Measurements on PdMn (CuAuI type, P4/mmm) find an ordered moment of 4.4 μB (for Mn, 298 K, neutron diffraction). With rSCAN, we obtain for CuAu-I-type PdMn (remark: not the ground state) a DOS within ~0.2 eV of EF of 0.310 states/eV per atom, a mean magnitude of the group velocity on the Fermi surface of 8.188 10⁵ m/s, a spin polarisation of the electronic states near the Fermi level of -17.27 % and a largest on-site spin moment of 4.050 μB.
Calculations on TiSeTe (P-3m1) with PBE+D3(BJ) yield a DOS within ~0.2 eV of EF of 0.474 states/eV per atom.
With DFT (PBE), we obtain for Pt2CoNi (I-4m2, tetragonal) (with the lattice vectors of Fe2CoNi) a DOS within ~0.2 eV of EF of 1.265 states/eV per atom, a mean magnitude of the group velocity on the Fermi surface of 2.912 10⁵ m/s, a spin polarisation of the electronic states near the Fermi level of -9.74 % and a largest on-site spin moment of 1.409 μB.
Calculations on ReNbTe4 (P3m1, trigonal) (at 6 GPa) with DFT-LDA yield a DOS within ~0.2 eV of EF of 0.566 states/eV per atom.
With DFT (PBEsol), we obtain for D022 VNi3 (I4/mmm, tetragonal) (at 6 GPa) a DOS within ~0.2 eV of EF of 0.648 states/eV per atom and a mean magnitude of the group velocity on the Fermi surface of 2.775 10⁵ m/s.
Calculations on V2SSe3 (P3m1, trigonal) with PBE+D3(BJ) yield a DOS within ~0.2 eV of EF of 0.422 states/eV per atom, a spin polarisation of the electronic states near the Fermi level of -26.47 % and a largest on-site spin moment of 0.831 μB.
With DFT (PBEsol), we obtain for IrCu (P-6m2, hexagonal) a DOS within ~0.2 eV of EF of 1.187 states/eV per atom, a mean magnitude of the group velocity on the Fermi surface of 3.033 10⁵ m/s, a modulus of rigidity (Hill average) of 95.71 GPa, an E_VRH of 256.5 GPa, an elastic constant C11 of 472.4 GPa and an elastic constant C12 of 228.4 GPa.
With DFT (PBEsol), we obtain for L21 Ni2MnGe (at 3 GPa) a DOS within ~0.2 eV of EF of 0.658 states/eV per atom, a mean magnitude of the group velocity on the Fermi surface of 4.038 10⁵ m/s, a spin polarisation of the electronic states near the Fermi level of -25.98 % and a largest on-site spin moment of 3.208 μB.
With AM05, we obtain for PbAl2SnO6 (Fm-3m, cubic) (with the lattice vectors of PbV2SnO6) a DOS within ~0.2 eV of EF of 0.665 states/eV per atom.
Calculations on aluminum (Al) (Im-3m, cubic) with r2SCAN meta-GGA yield a DOS within ~0.2 eV of EF of 0.389 states/eV per atom and a mean magnitude of the group velocity on the Fermi surface of 16.64 10⁵ m/s.
With DFT (PBEsol), we obtain for Pd3Sn (Pmmn, orthorhombic) (-0.8% equibiaxial strain in (100)) a DOS within ~0.2 eV of EF of 0.374 states/eV per atom, a strain energy Es of 1.847 meV/atom and an average in-plane stress (tensile positive) of -2.374 GPa.
Calculations on L10 PdZn (P4/mmm) with DFT (PBEsol) yield a DOS within ~0.2 eV of EF of 0.215 states/eV per atom and a mean magnitude of the group velocity on the Fermi surface of 10.84 10⁵ m/s.
Calculations on B2 RuAl (Pm-3m) with DFT-LDA yield a DOS within ~0.2 eV of EF of 0.758 states/eV per atom and a mean magnitude of the group velocity on the Fermi surface of 5.799 10⁵ m/s.
With DFT (PBE), we obtain for CSi3 (P3m1, trigonal) (uniaxially strained by +1% along [0001], zero transverse strain) a DOS within ~0.2 eV of EF of 0.222 states/eV per atom, a mean magnitude of the group velocity on the Fermi surface of 5.020 10⁵ m/s, a strain energy Es of 1.447 meV/atom and a uniaxial tensile stress (negative in compression) of 3.043 GPa.
Calculations on NiSbTe4 (P2/m, monoclinic) (+1.6% [100] uniaxial strain) with DFT-LDA yield a DOS within ~0.2 eV of EF of 0.584 states/eV per atom.
Calculations on MoNbN2 (P-6m2) with PW91 yield a DOS within ~0.2 eV of EF of 0.452 states/eV per atom and a mean magnitude of the group velocity on the Fermi surface of 3.963 10⁵ m/s.
Calculations on Pt2GePb (Pmn21) with DFT-LDA yield a DOS within ~0.2 eV of EF of 0.338 states/eV per atom.
With r2SCAN meta-GGA, we obtain for Ca3In (Fm-3m) (-2% biaxial strain in the (001) plane) a DOS within ~0.2 eV of EF of 0.685 states/eV per atom, a mean magnitude of the group velocity on the Fermi surface of 4.055 10⁵ m/s, a strain energy Es of 2.595 meV/atom and an average in-plane stress (tensile positive) of -0.590 GPa.
Calculations on niobium nitride (NbN) (Fm-3m, cubic) with WC yield a DOS within ~0.2 eV of EF of 0.475 states/eV per atom.
Calculations on Ti2CCd MAX phase with DFT-LDA yield a DOS within ~0.2 eV of EF of 0.646 states/eV per atom.
With DFT-LDA, we obtain for zinc germanium nitride (ZnGeN2) (P-6m2, hexagonal) (at 12 GPa) a DOS within ~0.2 eV of EF of 0.274 states/eV per atom and a mean magnitude of the group velocity on the Fermi surface of 4.294 10⁵ m/s.
With DFT-LDA, we obtain for Sr2Pd2In (C2/c, monoclinic) a DOS within ~0.2 eV of EF of 0.434 states/eV per atom.
With DFT (PBE), we obtain for Sc4IrCuAl2 (R-3m, rhombohedral) (-1% equibiaxial strain in (0001)) a DOS within ~0.2 eV of EF of 0.598 states/eV per atom, a strain energy Es of 2.614 meV/atom and an average in-plane stress (tensile positive) of -2.247 GPa.
With DFT-LDA, we obtain for PtNiCu3 (R3m, rhombohedral) (+2% equibiaxial strain in (0001)) a DOS within ~0.2 eV of EF of 0.817 states/eV per atom, a spin polarisation of the electronic states near the Fermi level of -37.51 % and a largest on-site spin moment of 0.344 μB.